Within LAK on r²SCAN geometries, a Ga atom (bonded to 4 O; 2.76 Å from the defect) at an O vacancy (charge +2; the missing O was bonded to 1 In, 1 Ga and 2 Zn; nearest metals In at 2.3 Å, Zn at 2.4 Å, Zn at 2.5 Å, Ga at 2.8 Å and Zn at 3.4 Å) in underdense amorphous InGaZnO₄ of density 5.24 g/cm³ (remark: such values missed their lab check; a learned potential made the glass) is found to have a C_Q (e²qQ/h) of ⁷¹Ga of -26.8 MHz.
A Ga atom (bonded to 5 O; 3.72 Å from the defect) at interstitial H (charge -1; as H on metal; nearest metals Ga at 1.6 Å, Ga at 2.0 Å, Ga at 2.7 Å, Ga at 2.8 Å and Ga at 3.2 Å) in amorphous form of Ga₂O₃ was studied in HSE06 on r²SCAN geometries (remark: such values missed their lab check; a learned potential made the glass; usually not the lowest form at this charge), where its C_Q (e²qQ/h) of ⁷¹Ga equals -9.6 MHz.